Relaxed structures from a DFT study of GaMe3 adsorbed on bare Nb(110)

They can include metastable forms and reference structures, such as a clean host or a free molecule. Learned potentials proposed many of the starting structures, and made any amorphous part.

A slab (C3GaH9Nb64), relaxed in r2SCAN+rVV10 with the first 32 atoms held:
77
Lattice="11.4108 0 0 -3.8036 10.7582 0 0 0 28" pbc="T T F"
Nb 0.951 1.345 5
Nb 3.804 1.345 5
Nb 6.656 1.345 5
Nb 9.509 1.345 5
Nb 0 4.034 5
Nb 2.853 4.034 5
Nb 5.705 4.034 5
Nb 8.558 4.034 5
Nb -0.951 6.724 5
Nb 1.902 6.724 5
Nb 4.755 6.724 5
Nb 7.607 6.724 5
Nb -1.902 9.413 5
Nb 0.951 9.413 5
Nb 3.804 9.413 5
Nb 6.656 9.413 5
Nb 0 0 7.329
Nb 2.853 0 7.329
Nb 5.705 0 7.329
Nb 8.558 0 7.329
Nb -0.951 2.689 7.329
Nb 1.902 2.689 7.329
Nb 4.755 2.689 7.329
Nb 7.607 2.689 7.329
Nb -1.902 5.379 7.329
Nb 0.951 5.379 7.329
Nb 3.804 5.379 7.329
Nb 6.656 5.379 7.329
Nb -2.853 8.069 7.329
Nb 0 8.069 7.329
Nb 2.853 8.069 7.329
Nb 5.705 8.069 7.329
Nb 0.96 1.346 9.634
Nb 9.512 1.348 9.65
Nb 3.808 1.352 9.636
Nb -0.011 4.045 9.646
Nb -1.904 9.412 9.641
Nb 6.661 9.418 9.616
Nb 6.66 1.358 9.665
Nb 2.851 4.046 9.676
Nb 8.556 4.037 9.694
Nb 5.699 4.059 9.709
Nb -0.948 6.727 9.659
Nb 1.914 6.723 9.692
Nb 4.773 6.71 9.698
Nb 7.603 6.725 9.673
Nb 0.959 9.41 9.661
Nb 3.807 9.399 9.659
Nb 1.908 2.682 11.838
Nb 4.743 2.731 11.826
Nb 2.859 0.01 11.879
Nb 5.716 0.01 11.891
Nb 8.554 0.016 11.891
Nb 7.705 2.622 11.906
Nb -0.894 2.656 11.905
Nb -1.855 5.364 11.887
Nb 0.908 5.412 11.865
Nb -0.037 8.113 11.904
Nb 2.829 8.111 11.921
Nb 5.708 8.089 11.867
Nb 8.532 8.081 11.866
Nb -3.789 10.736 11.876
Nb 6.669 5.401 12.149
Nb 3.795 5.402 12.18
H 7.505 4.557 13.925
H 2.656 4.988 13.969
Ga 5.217 6.578 14.216
C 6.823 5.207 14.556
C 3.518 5.358 14.593
H 3.861 4.468 15.126
H 7.508 5.826 15.138
H 6.336 4.485 15.217
H 3.038 6.035 15.303
C 5.316 7.815 15.747
H 6.192 8.458 15.664
H 4.426 8.444 15.78
H 5.382 7.244 16.676

A slab (C3GaH9Nb64), relaxed in r2SCAN+rVV10 with the first 32 atoms held:
77
Lattice="11.4108 0 0 -3.8036 10.7582 0 0 0 28" pbc="T T F"
Nb 0.951 1.345 5
Nb 3.804 1.345 5
Nb 6.656 1.345 5
Nb 9.509 1.345 5
Nb 0 4.034 5
Nb 2.853 4.034 5
Nb 5.705 4.034 5
Nb 8.558 4.034 5
Nb -0.951 6.724 5
Nb 1.902 6.724 5
Nb 4.755 6.724 5
Nb 7.607 6.724 5
Nb -1.902 9.413 5
Nb 0.951 9.413 5
Nb 3.804 9.413 5
Nb 6.656 9.413 5
Nb 0 0 7.329
Nb 2.853 0 7.329
Nb 5.705 0 7.329
Nb 8.558 0 7.329
Nb -0.951 2.689 7.329
Nb 1.902 2.689 7.329
Nb 4.755 2.689 7.329
Nb 7.607 2.689 7.329
Nb -1.902 5.379 7.329
Nb 0.951 5.379 7.329
Nb 3.804 5.379 7.329
Nb 6.656 5.379 7.329
Nb -2.853 8.069 7.329
Nb 0 8.069 7.329
Nb 2.853 8.069 7.329
Nb 5.705 8.069 7.329
Nb 0.961 1.333 9.647
Nb -0.009 4.032 9.634
Nb 2.849 4.03 9.649
Nb 8.554 4.026 9.636
Nb -0.948 6.725 9.641
Nb 1.896 6.719 9.615
Nb 3.806 1.342 9.694
Nb 6.664 1.319 9.709
Nb 9.511 1.332 9.676
Nb 5.702 4.021 9.665
Nb 4.752 6.737 9.659
Nb 7.6 6.727 9.66
Nb -1.905 9.411 9.659
Nb 0.955 9.413 9.673
Nb 3.786 9.427 9.698
Nb 6.644 9.414 9.692
Nb 7.621 2.647 11.827
Nb 10.454 2.696 11.839
Nb 2.806 0.015 11.886
Nb 1.845 2.722 11.906
Nb 4.658 2.757 11.907
Nb 0.935 5.4 11.876
Nb 3.807 5.361 11.89
Nb 6.646 5.37 11.891
Nb 9.503 5.368 11.879
Nb -2.815 8.024 11.904
Nb 2.848 8.046 11.864
Nb 5.73 8.022 11.918
Nb 0.026 8.057 11.867
Nb -3.762 10.725 11.868
Nb 1.894 10.737 12.15
Nb 4.767 10.732 12.175
H 4.876 0.833 13.929
H 9.677 0.435 13.972
Ga 3.347 9.55 14.212
C 5.563 0.186 14.556
C 5.07 10.717 14.601
H 8.527 0.783 15.23
H 6.061 0.91 15.206
H 5.611 9.999 15.221
H 1.078 10.333 15.151
H 4.084 7.633 15.743
H 2.318 7.696 15.651
C 3.221 8.3 15.729
H 3.192 8.863 16.666

A slab (C3GaH9Nb64), relaxed in r2SCAN+rVV10 with the first 32 atoms held:
77
Lattice="11.4108 0 0 -3.8036 10.7582 0 0 0 28" pbc="T T F"
Nb 0.951 1.345 5
Nb 3.804 1.345 5
Nb 6.656 1.345 5
Nb 9.509 1.345 5
Nb 0 4.034 5
Nb 2.853 4.034 5
Nb 5.705 4.034 5
Nb 8.558 4.034 5
Nb -0.951 6.724 5
Nb 1.902 6.724 5
Nb 4.755 6.724 5
Nb 7.607 6.724 5
Nb -1.902 9.413 5
Nb 0.951 9.413 5
Nb 3.804 9.413 5
Nb 6.656 9.413 5
Nb 0 0 7.329
Nb 2.853 0 7.329
Nb 5.705 0 7.329
Nb 8.558 0 7.329
Nb -0.951 2.689 7.329
Nb 1.902 2.689 7.329
Nb 4.755 2.689 7.329
Nb 7.607 2.689 7.329
Nb -1.902 5.379 7.329
Nb 0.951 5.379 7.329
Nb 3.804 5.379 7.329
Nb 6.656 5.379 7.329
Nb -2.853 8.069 7.329
Nb 0 8.069 7.329
Nb 2.853 8.069 7.329
Nb 5.705 8.069 7.329
Nb 0.941 1.346 9.624
Nb 6.666 1.336 9.65
Nb 9.513 1.342 9.627
Nb 8.569 4.028 9.649
Nb -1.923 9.429 9.637
Nb 6.652 9.422 9.625
Nb 3.805 1.344 9.67
Nb 0.018 4.044 9.661
Nb 2.871 4.026 9.688
Nb 5.714 4.029 9.676
Nb -0.981 6.719 9.65
Nb 1.904 6.722 9.712
Nb 4.768 6.71 9.688
Nb 7.609 6.723 9.67
Nb 0.946 9.444 9.651
Nb 3.8 9.394 9.662
Nb -0.942 2.709 11.845
Nb -0.097 8.138 11.837
Nb 4.74 10.744 11.845
Nb 2.791 0.041 11.92
Nb 11.4 0.007 11.868
Nb 4.843 2.611 11.892
Nb 1.932 2.692 11.931
Nb 7.655 2.656 11.894
Nb 6.76 5.323 11.892
Nb -1.883 5.409 11.943
Nb 5.713 8.039 11.93
Nb 8.501 8.113 11.92
Nb 1.879 10.732 11.943
Nb 0.958 5.397 11.987
Nb 3.844 5.351 12.027
Nb 2.835 8.057 11.99
C 2.305 4.277 13.691
C 4.344 7.16 13.689
H 2.178 3.232 14.073
Ga 0.86 7.448 14.108
H 5.286 7.629 14.072
H 3.212 4.592 14.237
H 1.475 4.828 14.19
H 4.347 6.203 14.24
H 3.546 7.763 14.184
C 1.191 7.192 16.026
H 2.156 6.706 16.189
H 0.41 6.568 16.465
H 1.199 8.155 16.538

A slab (C3GaH9Nb64), relaxed in r2SCAN+rVV10 with the first 32 atoms held:
77
Lattice="11.4108 0 0 -3.8036 10.7582 0 0 0 28" pbc="T T F"
Nb 0.951 1.345 5
Nb 3.804 1.345 5
Nb 6.656 1.345 5
Nb 9.509 1.345 5
Nb 0 4.034 5
Nb 2.853 4.034 5
Nb 5.705 4.034 5
Nb 8.558 4.034 5
Nb -0.951 6.724 5
Nb 1.902 6.724 5
Nb 4.755 6.724 5
Nb 7.607 6.724 5
Nb -1.902 9.413 5
Nb 0.951 9.413 5
Nb 3.804 9.413 5
Nb 6.656 9.413 5
Nb 0 0 7.329
Nb 2.853 0 7.329
Nb 5.705 0 7.329
Nb 8.558 0 7.329
Nb -0.951 2.689 7.329
Nb 1.902 2.689 7.329
Nb 4.755 2.689 7.329
Nb 7.607 2.689 7.329
Nb -1.902 5.379 7.329
Nb 0.951 5.379 7.329
Nb 3.804 5.379 7.329
Nb 6.656 5.379 7.329
Nb -2.853 8.069 7.329
Nb 0 8.069 7.329
Nb 2.853 8.069 7.329
Nb 5.705 8.069 7.329
Nb 0.938 1.335 9.64
Nb 6.669 1.345 9.619
Nb 9.513 1.349 9.622
Nb 8.557 4.019 9.616
Nb 4.766 6.722 9.644
Nb 3.803 9.393 9.643
Nb 3.785 1.352 9.675
Nb 0.003 4.045 9.67
Nb 2.852 4.029 9.706
Nb 5.707 4.031 9.658
Nb -0.951 6.731 9.688
Nb 1.905 6.709 9.684
Nb 7.611 6.724 9.662
Nb -1.913 9.418 9.687
Nb 0.951 9.416 9.665
Nb 6.643 9.422 9.662
Nb 5.725 0.038 11.857
Nb 11.366 0.053 11.902
Nb 4.847 2.634 11.895
Nb 1.899 2.696 11.95
Nb 7.644 2.678 11.887
Nb 10.455 2.694 11.854
Nb 6.675 5.365 11.89
Nb 9.502 5.359 11.928
Nb 5.692 8.04 11.894
Nb 2.821 8.052 11.902
Nb 8.436 8.134 11.888
Nb -0.944 10.749 11.931
Nb 4.743 10.755 11.897
Nb 3.84 5.32 11.955
Nb 0.927 5.385 12.04
Nb -0.026 8.046 12.01
C 2.46 4.296 13.673
C -0.668 6.382 13.69
H -1.678 6.015 14.017
H -0.728 7.468 13.996
Ga 1.35 9.33 14.009
H 2.399 3.281 14.126
H 3.435 4.667 14.078
H 1.713 4.879 14.242
H -0.002 5.958 14.451
C 1.272 9.303 15.969
H 0.551 8.559 16.314
H 0.968 10.281 16.342
H 2.253 9.058 16.378

The free adsorbate (C3GaH9), relaxed in r2SCAN+rVV10:
13
C3GaH9
Ga 0 -0.035 -0.019
C -0.141 -1.811 0.796
H -1.049 -2.332 0.491
H -0.185 -1.699 1.884
H 0.723 -2.439 0.573
C 1.751 0.765 -0.39
H 2.58 0.083 -0.2
H 1.893 1.654 0.232
H 1.807 1.101 -1.428
C -1.611 1.007 -0.427
H -1.561 1.422 -1.436
H -2.528 0.426 -0.333
H -1.679 1.859 0.256

A slab (C3GaH9Nb64), relaxed in rev-vdW-DF2 with the first 32 atoms held:
77
Lattice="11.4062 0 0 -3.8021 10.7539 0 0 0 27.9888" pbc="T T F"
Nb 0.951 1.345 4.998
Nb 3.803 1.345 4.998
Nb 6.653 1.345 4.998
Nb 9.505 1.345 4.998
Nb 0 4.032 4.998
Nb 2.852 4.032 4.998
Nb 5.703 4.032 4.998
Nb 8.555 4.032 4.998
Nb -0.951 6.721 4.998
Nb 1.901 6.721 4.998
Nb 4.753 6.721 4.998
Nb 7.604 6.721 4.998
Nb -1.901 9.409 4.998
Nb 0.951 9.409 4.998
Nb 3.803 9.409 4.998
Nb 6.653 9.409 4.998
Nb 0 0 7.326
Nb 2.852 0 7.326
Nb 5.703 0 7.326
Nb 8.555 0 7.326
Nb -0.951 2.688 7.326
Nb 1.901 2.688 7.326
Nb 4.753 2.688 7.326
Nb 7.604 2.688 7.326
Nb -1.901 5.377 7.326
Nb 0.951 5.377 7.326
Nb 3.803 5.377 7.326
Nb 6.653 5.377 7.326
Nb -2.852 8.066 7.326
Nb 0 8.066 7.326
Nb 2.852 8.066 7.326
Nb 5.703 8.066 7.326
Nb -0.006 4.03 9.642
Nb 8.549 4.026 9.643
Nb -0.949 6.724 9.649
Nb 1.896 6.715 9.624
Nb 0.961 1.333 9.652
Nb 3.811 1.339 9.694
Nb 6.663 1.319 9.709
Nb 9.504 1.334 9.674
Nb 2.853 4.027 9.656
Nb 5.701 4.022 9.667
Nb 4.751 6.736 9.664
Nb 7.597 6.728 9.666
Nb -1.905 9.41 9.664
Nb 0.958 9.411 9.676
Nb 3.784 9.424 9.699
Nb 6.637 9.415 9.695
Nb 7.61 2.659 11.85
Nb 10.447 2.694 11.847
Nb 2.816 0.013 11.889
Nb 1.862 2.712 11.907
Nb 4.678 2.747 11.909
Nb 0.942 5.395 11.88
Nb 3.805 5.365 11.894
Nb 6.647 5.372 11.895
Nb 9.504 5.369 11.882
Nb -2.825 8.036 11.907
Nb 2.851 8.044 11.875
Nb 5.723 8.029 11.927
Nb 0.025 8.06 11.873
Nb -3.767 10.732 11.876
Nb 1.904 10.735 12.147
Nb 4.76 10.741 12.162
H 4.85 0.827 13.925
H 9.659 0.509 13.969
Ga 3.368 9.548 14.225
C 5.547 0.185 14.56
C 5.082 10.746 14.613
H 6.047 0.918 15.211
H 5.663 10.034 15.216
H 1.067 10.315 15.161
H 8.511 0.8 15.262
H 2.322 7.7 15.691
H 4.104 7.622 15.774
C 3.24 8.299 15.764
H 3.22 8.875 16.702

A slab (C3GaH9Nb64), relaxed in vdW-DF2 with the first 32 atoms held:
77
Lattice="11.7131 0 0 -3.9044 11.0433 0 0 0 28.742" pbc="T T F"
Nb 0.976 1.381 5.133
Nb 3.905 1.381 5.133
Nb 6.832 1.381 5.133
Nb 9.761 1.381 5.133
Nb 0 4.141 5.133
Nb 2.929 4.141 5.133
Nb 5.856 4.141 5.133
Nb 8.785 4.141 5.133
Nb -0.976 6.902 5.133
Nb 1.952 6.902 5.133
Nb 4.881 6.902 5.133
Nb 7.809 6.902 5.133
Nb -1.952 9.662 5.133
Nb 0.976 9.662 5.133
Nb 3.905 9.662 5.133
Nb 6.832 9.662 5.133
Nb 0 0 7.523
Nb 2.929 0 7.523
Nb 5.856 0 7.523
Nb 8.785 0 7.523
Nb -0.976 2.76 7.523
Nb 1.952 2.76 7.523
Nb 4.881 2.76 7.523
Nb 7.809 2.76 7.523
Nb -1.952 5.521 7.523
Nb 0.976 5.521 7.523
Nb 3.905 5.521 7.523
Nb 6.832 5.521 7.523
Nb -2.929 8.283 7.523
Nb 0 8.283 7.523
Nb 2.929 8.283 7.523
Nb 5.856 8.283 7.523
Nb 0.987 1.372 9.908
Nb 3.916 1.374 9.947
Nb 9.756 1.369 9.932
Nb -0.004 4.138 9.899
Nb 2.929 4.136 9.912
Nb 5.855 4.131 9.922
Nb 8.782 4.134 9.899
Nb -0.976 6.903 9.904
Nb 1.946 6.897 9.879
Nb 4.877 6.916 9.921
Nb 7.803 6.907 9.921
Nb -1.957 9.663 9.917
Nb 0.986 9.664 9.934
Nb 6.815 9.669 9.946
Nb 6.842 1.354 9.966
Nb 3.886 9.678 9.962
Nb 2.897 0.009 12.185
Nb 7.819 2.727 12.152
Nb 1.916 2.785 12.216
Nb 4.809 2.82 12.204
Nb 10.732 2.764 12.157
Nb 0.97 5.542 12.186
Nb 3.903 5.512 12.201
Nb 6.828 5.516 12.204
Nb 9.761 5.513 12.19
Nb 5.886 8.243 12.221
Nb -2.906 8.256 12.214
Nb 0.019 8.278 12.174
Nb 2.928 8.27 12.191
Nb -3.875 11.031 12.176
Nb 1.965 11.02 12.479
Nb 4.884 11.025 12.473
H 5.041 0.844 14.391
H 9.798 0.57 14.477
Ga 3.482 9.809 14.623
C 5.69 0.168 14.996
C 5.197 11.027 15.108
H 1.105 10.563 15.549
H 5.818 10.31 15.649
H 6.206 0.839 15.687
H 8.682 0.71 15.808
H 2.404 7.895 16.044
H 4.174 7.836 16.181
C 3.306 8.496 16.157
H 3.252 9.053 17.096

A slab (C3GaH9Nb64), relaxed in rev-vdW-DF2 with the first 32 atoms held:
77
Lattice="11.4062 0 0 -3.8021 10.7539 0 0 0 27.9888" pbc="T T F"
Nb 0.951 1.345 4.998
Nb 3.803 1.345 4.998
Nb 6.653 1.345 4.998
Nb 9.505 1.345 4.998
Nb 0 4.032 4.998
Nb 2.852 4.032 4.998
Nb 5.703 4.032 4.998
Nb 8.555 4.032 4.998
Nb -0.951 6.721 4.998
Nb 1.901 6.721 4.998
Nb 4.753 6.721 4.998
Nb 7.604 6.721 4.998
Nb -1.901 9.409 4.998
Nb 0.951 9.409 4.998
Nb 3.803 9.409 4.998
Nb 6.653 9.409 4.998
Nb 0 0 7.326
Nb 2.852 0 7.326
Nb 5.703 0 7.326
Nb 8.555 0 7.326
Nb -0.951 2.688 7.326
Nb 1.901 2.688 7.326
Nb 4.753 2.688 7.326
Nb 7.604 2.688 7.326
Nb -1.901 5.377 7.326
Nb 0.951 5.377 7.326
Nb 3.803 5.377 7.326
Nb 6.653 5.377 7.326
Nb -2.852 8.066 7.326
Nb 0 8.066 7.326
Nb 2.852 8.066 7.326
Nb 5.703 8.066 7.326
Nb 0.94 1.335 9.644
Nb 6.664 1.345 9.625
Nb 9.51 1.348 9.631
Nb 8.553 4.02 9.623
Nb 4.761 6.72 9.648
Nb 3.802 9.389 9.65
Nb 3.784 1.35 9.678
Nb 0.003 4.043 9.676
Nb 2.85 4.028 9.707
Nb 5.703 4.032 9.662
Nb -0.95 6.728 9.69
Nb 1.905 6.708 9.689
Nb 7.607 6.72 9.665
Nb -1.907 9.413 9.687
Nb 0.951 9.412 9.67
Nb 6.644 9.416 9.664
Nb 5.719 0.032 11.863
Nb 11.37 0.052 11.904
Nb 4.841 2.635 11.893
Nb -0.952 2.697 11.867
Nb 7.639 2.68 11.889
Nb 6.672 5.364 11.896
Nb 9.495 5.371 11.935
Nb 2.828 8.04 11.917
Nb 5.682 8.037 11.899
Nb 8.443 8.127 11.884
Nb -0.945 10.745 11.937
Nb 4.745 10.749 11.895
Nb 1.902 2.692 11.955
Nb 3.831 5.324 11.961
Nb 0.934 5.377 12.033
Nb -0.033 8.04 12.015
C 2.453 4.301 13.688
C -0.64 6.36 13.703
H -1.654 5.986 14.037
H -0.69 7.448 14.028
Ga 1.358 9.316 14.034
H 2.403 3.266 14.121
H 3.441 4.669 14.086
H 1.708 4.872 14.282
H 0.043 5.914 14.447
C 1.293 9.311 16.014
H 1.947 8.52 16.408
H 0.265 9.138 16.361
H 1.64 10.281 16.395

A slab (C3GaH9Nb64), relaxed in vdW-DF2 with the first 32 atoms held:
77
Lattice="11.7131 0 0 -3.9044 11.0433 0 0 0 28.742" pbc="T T F"
Nb 0.976 1.381 5.133
Nb 3.905 1.381 5.133
Nb 6.832 1.381 5.133
Nb 9.761 1.381 5.133
Nb 0 4.141 5.133
Nb 2.929 4.141 5.133
Nb 5.856 4.141 5.133
Nb 8.785 4.141 5.133
Nb -0.976 6.902 5.133
Nb 1.952 6.902 5.133
Nb 4.881 6.902 5.133
Nb 7.809 6.902 5.133
Nb -1.952 9.662 5.133
Nb 0.976 9.662 5.133
Nb 3.905 9.662 5.133
Nb 6.832 9.662 5.133
Nb 0 0 7.523
Nb 2.929 0 7.523
Nb 5.856 0 7.523
Nb 8.785 0 7.523
Nb -0.976 2.76 7.523
Nb 1.952 2.76 7.523
Nb 4.881 2.76 7.523
Nb 7.809 2.76 7.523
Nb -1.952 5.521 7.523
Nb 0.976 5.521 7.523
Nb 3.905 5.521 7.523
Nb 6.832 5.521 7.523
Nb -2.929 8.283 7.523
Nb 0 8.283 7.523
Nb 2.929 8.283 7.523
Nb 5.856 8.283 7.523
Nb 0.965 1.375 9.901
Nb 3.888 1.384 9.935
Nb 6.842 1.379 9.886
Nb 9.766 1.383 9.883
Nb 5.857 4.141 9.919
Nb 8.784 4.131 9.885
Nb 0.003 4.154 9.929
Nb 1.954 6.887 9.938
Nb 4.888 6.902 9.905
Nb 7.813 6.897 9.92
Nb 3.905 9.645 9.904
Nb -1.955 9.666 9.94
Nb 0.973 9.662 9.932
Nb 6.822 9.67 9.919
Nb 2.925 4.14 9.966
Nb -0.975 6.911 9.954
Nb 2.922 -0.001 12.228
Nb 5.851 0.019 12.197
Nb 11.682 0.056 12.207
Nb 4.981 2.701 12.181
Nb -0.975 2.766 12.166
Nb 7.846 2.755 12.191
Nb 6.849 5.508 12.196
Nb 5.828 8.25 12.21
Nb 2.92 8.251 12.218
Nb 8.675 8.347 12.172
Nb 4.877 11.033 12.199
Nb 1.944 2.779 12.27
Nb -1.948 5.529 12.255
Nb 0.965 5.522 12.335
Nb 3.915 5.486 12.278
Nb -0.03 8.259 12.339
C 2.506 4.431 14.116
C -0.642 6.501 14.139
Ga 1.622 9.453 14.434
H 2.469 3.393 14.505
H 3.494 4.794 14.476
H -1.622 6.091 14.47
H -0.691 7.557 14.483
H 1.781 4.979 14.728
H 0.083 6.03 14.808
C 1.441 9.447 16.454
H 0.529 8.923 16.744
H 1.396 10.474 16.818
H 2.304 8.946 16.896
